{"formula": "clean (0001) surface of cobalt", "case": "surface Co atom (bonded to 9 Co, and to O of the adsorbate; 0.1 Å above the adsorbate-free surface's top heavy atom; one of 2 alike) beside the adsorbed product of the step OMe* → O* + CH3* (earlier: OMe is adsorbed alone), coverage 1.19 per nm²", "xc": "PBEsol ΔSCF on r²SCAN+rVV10 geometries", "remark": "its calibration, in a metal, may not carry over; the product may have lower forms; about the mean of a spin-split line", "binding energy of the Co 2p3/2 photoemission line (zero at the Fermi level, calibrated using one measured line) [eV]": 778.39}